{"formula": "Ba2SrIn3Ge3H3", "sg": "No. 146", "case": "on the lattice of Ba2SrIn3Sn3H3", "xc": "hybrid DFT (HSE06)", "onset of strong absorption (10 per μm) [eV]": 1.279, "reflectance at 589 nm [%]": 45.47, "refractive index at 589 nm": 4.694, "extinction coefficient at 589 nm": 1.419, "refractive index at 193 nm": 0.804, "extinction coefficient at 193 nm": 1.706}
{"formula": "HfTi2VN4", "sg": "No. 8", "xc": "DFT (PBEsol)", "mean distance from the Ti site to its 6 nearest neighbours [Å]": 2.117}
{"formula": "YbSb2O4I", "sg": "No. 123", "xc": "MACE-MPA-0 (machine-learned potential)", "formation energy [eV per atom]": -1.85}
{"formula": "HgZnO2", "sg": "No. 166", "case": "-1.6% biaxial strain in the (10-10) plane", "xc": "DFT (r2SCAN)", "remark": "doubtful: a label or description may not fit the structure that was computed", "volume [Å³ per atom]": 13.1}